At the HISS level, a Si–vacancy defect pair (SiC–VC) in 4H-CSi (C(k) and C(k) sites, total magnetization 1 μ_B (q = -1) and 0 μ_B (q = -2)) (remark: the same atoms are lower as another defect; it has rearranged away from the named sites) shows a mass-weighted displacement ΔQ between the charge states (-1/-2) of 6.92 amu^½ Å and a largest displacement of an atom between the charge states (-1/-2) of 1.18 Å.

At the DD-r2SCAN level, a C–Ge defect pair (CSi–GeSi) in beta-N4Si3 in P6_3/m (total magnetic moment 1 μB for q = +1 and 0 μB for q = 0, metastable configuration at q = 0) shows a mass-weighted displacement ΔQ between the charge states (+1/0) of 4.01 amu^½ Å and a largest displacement of an atom between the charge states (+1/0) of 0.69 Å.

According to r²SCAN, a Sc–N defect pair (Sc_Ga–N_i) in α-GaN (net magnetization 1 μB (q = +2), 2 μB (q = +1)) (remark: one charge would lose its carrier to a band) has a mass-weighted displacement ΔQ between the charge states (+2/+1) of 3.32 amu^½ Å and a largest displacement of an atom between the charge states (+2/+1) of 0.49 Å.

At the HSE level, S on O's site next to Zr on Si's site in α-quartz SiO2 in P3221 (net spin 1 μB at charge +3 and 0 μB at charge +2, in a metastable form at charge +2) (remark: it has rearranged away from the named sites; an unsure charge correction) shows a mass-weighted displacement ΔQ between the charge states (+3/+2) of 10.30 amu^½ Å and a largest displacement of an atom between the charge states (+3/+2) of 0.68 Å.

According to DD-r2SCAN, Y on Al's site next to a vacancy of O in alpha-Al2O3 in R-3c (net spin 1 μB at charge +3 and 0 μB at charge +2) has a mass-weighted displacement ΔQ between the charge states (+3/+2) of 1.77 amu^½ Å and a largest displacement of an atom between the charge states (+3/+2) of 0.18 Å.

At the HISS level, an Al–Pt defect pair (AlSi–PtSi) in diamond cubic Si (net magnetization 1 μB (q = 0), 0 μB (q = -1)) (remark: the spin is unsure) shows a mass-weighted displacement ΔQ between the charge states (0/-1) of 2.65 amu^½ Å and a largest displacement of an atom between the charge states (0/-1) of 0.14 Å.

At the DD-r2SCAN level, Be on Ga's site next to a vacancy of As in zinc-blende GaAs in F-43m (net spin 0 μB at charge +2 and 1 μB at charge +1) (remark: one charge is never the lowest (negative U)) shows a mass-weighted displacement ΔQ between the charge states (+2/+1) of 5.00 amu^½ Å and a largest displacement of an atom between the charge states (+2/+1) of 0.33 Å.

At the HSE level, a Zn–vacancy defect pair (ZnIn–VIn) in bixbyite In2O3 in Ia-3 (In sites with 6 O ligands, mean bond length 2.18 Å, and 6 O ligands, mean bond length 2.19 Å, net spin moment 2 μB when the charge is 0 and 1 μB when it is -1) shows a mass-weighted displacement ΔQ between the charge states (0/-1) of 4.48 amu^½ Å and a largest displacement of an atom between the charge states (0/-1) of 0.55 Å.

At the HSE level, a Cu–vacancy defect pair (CuZn–VZn) in wurtzite OZn (total magnetic moment 2 μB for q = -1 and 1 μB for q = -2, metastable configuration at q = -1) shows a mass-weighted displacement ΔQ between the charge states (-1/-2) of 2.31 amu^½ Å and a largest displacement of an atom between the charge states (-1/-2) of 0.20 Å.

At the r²SCAN level, As on Zr's site in monoclinic ZrO2 in P21/c (net spin 1 μB at charge -2 and 0 μB at charge -3) (remark: one charge is never the lowest (negative U); the same atoms are lower as another defect) shows a mass-weighted displacement ΔQ between the charge states (-2/-3) of 3.11 amu^½ Å and a largest displacement of an atom between the charge states (-2/-3) of 0.24 Å.

At the DD-r2SCAN level, Ca on Sn's site in rutile SnO2 in P42/mnm (net spin 2 μB at charge 0 and 1 μB at charge -1) shows a mass-weighted displacement ΔQ between the charge states (0/-1) of 3.19 amu^½ Å and a largest displacement of an atom between the charge states (0/-1) of 0.17 Å.

According to HISS, N on O's site next to N on O's site in monoclinic HfO2 in P21/c (on the O site with 3 Hf neighbours at a mean 2.08 Å and the O site with 3 Hf neighbours at a mean 2.08 Å, net spin 1 μB at charge +3 and 2 μB at charge +2, in a metastable form at charge +2) (remark: it has rearranged away from the named sites) has a mass-weighted displacement ΔQ between the charge states (+3/+2) of 3.03 amu^½ Å and a largest displacement of an atom between the charge states (+3/+2) of 0.35 Å.

At the HSE level, Ga on Hf's site next to a vacancy of O in HfZrO4 in Pc (on the O site with 2 Hf + 1 Zr neighbours at a mean 2.11 Å, net spin 0 μB at charge +1 and 1 μB at charge 0, in a metastable form at charge +1) (remark: one charge is never the lowest (negative U)) shows a mass-weighted displacement ΔQ between the charge states (+1/0) of 3.71 amu^½ Å and a largest displacement of an atom between the charge states (+1/0) of 0.30 Å.

At the DD-r2SCAN level, a Li–Sn defect pair (LiZn–SnGa) in monoclinic indium gallium zinc oxide InGaZnO4 in P2/m (cation-ordered structure, total magnetic moment 1 μB for q = +1 and 0 μB for q = 0) shows a mass-weighted displacement ΔQ between the charge states (+1/0) of 3.08 amu^½ Å and a largest displacement of an atom between the charge states (+1/0) of 0.18 Å.

According to HSE, interstitial O near the interface of HfO2/SiO2 on Si(110) (0.9 Å into the amorphous SiO2 from interface 3, the second interface of SiO2 with HfO2, bonded to 1 Hf + 1 O + 1 Si at charge 0, bonded to 1 Hf + 1 Si at charge -2) (remark: one site in one model; one charge is only metastable; includes a wider rearrangement of the stack; not converged with the cell's size; this method missed its lab check; includes rebonding) has a mass-weighted displacement ΔQ between the charge states (0/-2) of 26.1 amu^½ Å.